## gaseous Te(SiMe3), name: (trimethylsilyl)tellurium
binary-encounter-Bethe (BEB) theory on G0W0 levels//ωB97X-D3(BJ) results
remark: not checked against measurements
electron-impact ionization rate coefficient (Maxwellian electrons, kT = 2 eV): 1.2e-15 m³/s
electron-impact ionization rate coefficient (Maxwellian electrons, kT = 3 eV): 7.1e-15 m³/s
electron-impact ionization rate coefficient (Maxwellian electrons, kT = 5 eV): 3.7e-14 m³/s
electron-impact ionization rate coefficient (Maxwellian electrons, kT = 10 eV): 1.6e-13 m³/s

## gaseous NEtMe, name: ethylmethylaminyl radical
binary-encounter-Bethe (BEB) theory on G0W0 levels//ωB97X-D3(BJ) results
remark: not checked against measurements
electron-impact ionization rate coefficient (Maxwellian electrons, kT = 2 eV): 2e-16 m³/s
electron-impact ionization rate coefficient (Maxwellian electrons, kT = 3 eV): 1.8e-15 m³/s
electron-impact ionization rate coefficient (Maxwellian electrons, kT = 5 eV): 1.3e-14 m³/s
electron-impact ionization rate coefficient (Maxwellian electrons, kT = 10 eV): 7.2e-14 m³/s

## gaseous BH(NMe2)2, name: bis(dimethylamino)borane
binary-encounter-Bethe (BEB) theory on G0W0 levels//ωB97X-D3(BJ) results
remark: not checked against measurements
electron-impact ionization rate coefficient (Maxwellian electrons, kT = 2 eV): 5.7e-16 m³/s
electron-impact ionization rate coefficient (Maxwellian electrons, kT = 3 eV): 4.1e-15 m³/s
electron-impact ionization rate coefficient (Maxwellian electrons, kT = 5 eV): 2.5e-14 m³/s
electron-impact ionization rate coefficient (Maxwellian electrons, kT = 10 eV): 1.3e-13 m³/s

## gaseous Ni(vtms)(CO)3, name: tricarbonyl(vinyltrimethylsilane)nickel
binary-encounter-Bethe (BEB) theory on G0W0 levels//ωB97X-D3(BJ) results
remark: not checked against measurements
electron-impact ionization rate coefficient (Maxwellian electrons, kT = 2 eV): 8.2e-16 m³/s
electron-impact ionization rate coefficient (Maxwellian electrons, kT = 3 eV): 5.9e-15 m³/s
electron-impact ionization rate coefficient (Maxwellian electrons, kT = 5 eV): 3.7e-14 m³/s
electron-impact ionization rate coefficient (Maxwellian electrons, kT = 10 eV): 2e-13 m³/s

## gaseous V(NtBu)Cl3, name: (tert-butylimido)trichlorovanadium
binary-encounter-Bethe (BEB) theory on Hartree-Fock orbitals with an ωB97M-V threshold results
remark: not checked against measurements; its ionization threshold is unsure
electron-impact ionization rate coefficient (Maxwellian electrons, kT = 2 eV): 3.3e-16 m³/s
electron-impact ionization rate coefficient (Maxwellian electrons, kT = 3 eV): 3.3e-15 m³/s
electron-impact ionization rate coefficient (Maxwellian electrons, kT = 5 eV): 2.5e-14 m³/s
electron-impact ionization rate coefficient (Maxwellian electrons, kT = 10 eV): 1.5e-13 m³/s

## gaseous B(CO), name: carbonylboron
binary-encounter-Bethe (BEB) theory on G0W0 levels//ωB97X-D3(BJ) results
remark: not checked against measurements
electron-impact ionization rate coefficient (Maxwellian electrons, kT = 2 eV): 1.3e-16 m³/s
electron-impact ionization rate coefficient (Maxwellian electrons, kT = 3 eV): 1e-15 m³/s
electron-impact ionization rate coefficient (Maxwellian electrons, kT = 5 eV): 6.5e-15 m³/s
electron-impact ionization rate coefficient (Maxwellian electrons, kT = 10 eV): 3.3e-14 m³/s

## gaseous MoCl4(PMe3)2, name: tetrachlorobis(trimethylphosphine)molybdenum
binary-encounter-Bethe (BEB) theory on Hartree-Fock orbitals with an ωB97M-V threshold results
remark: not checked against measurements; its ionization threshold is unsure
electron-impact ionization rate coefficient (Maxwellian electrons, kT = 2 eV): 1.1e-15 m³/s

## gaseous B(OEt), name: ethoxoboron
binary-encounter-Bethe (BEB) theory on G0W0 levels//ωB97X-D3(BJ) results
remark: not checked against measurements
electron-impact ionization rate coefficient (Maxwellian electrons, kT = 2 eV): 2.5e-16 m³/s
electron-impact ionization rate coefficient (Maxwellian electrons, kT = 3 eV): 1.8e-15 m³/s
electron-impact ionization rate coefficient (Maxwellian electrons, kT = 5 eV): 1.1e-14 m³/s
electron-impact ionization rate coefficient (Maxwellian electrons, kT = 10 eV): 6e-14 m³/s

## gaseous SnCl(OH)3, name: chlorotrihydroxotin
binary-encounter-Bethe (BEB) theory on Hartree-Fock orbitals with an ωB97M-V threshold results
remark: not checked against measurements
electron-impact ionization rate coefficient (Maxwellian electrons, kT = 2 eV): 8.8e-17 m³/s
electron-impact ionization rate coefficient (Maxwellian electrons, kT = 3 eV): 1.1e-15 m³/s

## gaseous ZrF2(NH2), name: amidodifluorozirconium
binary-encounter-Bethe (BEB) theory on G0W0 levels//ωB97X-D3(BJ) results
remark: not checked against measurements
electron-impact ionization rate coefficient (Maxwellian electrons, kT = 2 eV): 5.5e-16 m³/s
electron-impact ionization rate coefficient (Maxwellian electrons, kT = 3 eV): 2.9e-15 m³/s
electron-impact ionization rate coefficient (Maxwellian electrons, kT = 5 eV): 1.5e-14 m³/s
electron-impact ionization rate coefficient (Maxwellian electrons, kT = 10 eV): 6.7e-14 m³/s

## gaseous SnMeEt, name: ethyl(methyl)tin
binary-encounter-Bethe (BEB) theory on G0W0 levels//ωB97X-D3(BJ) results
remark: not checked against measurements
electron-impact ionization rate coefficient (Maxwellian electrons, kT = 2 eV): 9e-16 m³/s
electron-impact ionization rate coefficient (Maxwellian electrons, kT = 3 eV): 5.4e-15 m³/s
electron-impact ionization rate coefficient (Maxwellian electrons, kT = 5 eV): 2.8e-14 m³/s
electron-impact ionization rate coefficient (Maxwellian electrons, kT = 10 eV): 1.2e-13 m³/s

## gaseous CH3F, name: fluoromethane
binary-encounter-Bethe (BEB) theory on G0W0 levels//ωB97X-D3(BJ) results
remark: not checked against measurements
electron-impact ionization rate coefficient (Maxwellian electrons, kT = 2 eV): 1.9e-17 m³/s
electron-impact ionization rate coefficient (Maxwellian electrons, kT = 3 eV): 2.7e-16 m³/s
electron-impact ionization rate coefficient (Maxwellian electrons, kT = 5 eV): 2.7e-15 m³/s
electron-impact ionization rate coefficient (Maxwellian electrons, kT = 10 eV): 2e-14 m³/s

## gaseous TaCl2, name: tantalum dichloride
binary-encounter-Bethe (BEB) theory on G0W0 levels//ωB97X-D3(BJ) results
remark: not checked against measurements; a ground state's spin is unsure
electron-impact ionization rate coefficient (Maxwellian electrons, kT = 2 eV): 6.5e-16 m³/s
electron-impact ionization rate coefficient (Maxwellian electrons, kT = 3 eV): 4.2e-15 m³/s
electron-impact ionization rate coefficient (Maxwellian electrons, kT = 5 eV): 2.3e-14 m³/s
electron-impact ionization rate coefficient (Maxwellian electrons, kT = 10 eV): 1e-13 m³/s

## gaseous Hf(O)H, name: hydridooxohafnium
binary-encounter-Bethe (BEB) theory on G0W0 levels//ωB97X-D3(BJ) results
remark: not checked against measurements
electron-impact ionization rate coefficient (Maxwellian electrons, kT = 2 eV): 6.2e-16 m³/s
electron-impact ionization rate coefficient (Maxwellian electrons, kT = 3 eV): 3.5e-15 m³/s
electron-impact ionization rate coefficient (Maxwellian electrons, kT = 5 eV): 1.7e-14 m³/s
electron-impact ionization rate coefficient (Maxwellian electrons, kT = 10 eV): 6.8e-14 m³/s

## gaseous InBr3(CO), name: tribromo(carbonyl)indium
binary-encounter-Bethe (BEB) theory on G0W0 levels//ωB97X-D3(BJ) results
remark: not checked against measurements
electron-impact ionization rate coefficient (Maxwellian electrons, kT = 2 eV): 5.7e-16 m³/s
electron-impact ionization rate coefficient (Maxwellian electrons, kT = 3 eV): 4.8e-15 m³/s
electron-impact ionization rate coefficient (Maxwellian electrons, kT = 5 eV): 3e-14 m³/s
electron-impact ionization rate coefficient (Maxwellian electrons, kT = 10 eV): 1.5e-13 m³/s

## gaseous C2F3I, name: trifluoroiodoethylene
binary-encounter-Bethe (BEB) theory on G0W0 levels//ωB97X-D3(BJ) results
remark: not checked against measurements
electron-impact ionization rate coefficient (Maxwellian electrons, kT = 2 eV): 2.8e-16 m³/s
electron-impact ionization rate coefficient (Maxwellian electrons, kT = 3 eV): 2.2e-15 m³/s
electron-impact ionization rate coefficient (Maxwellian electrons, kT = 5 eV): 1.4e-14 m³/s
electron-impact ionization rate coefficient (Maxwellian electrons, kT = 10 eV): 7.2e-14 m³/s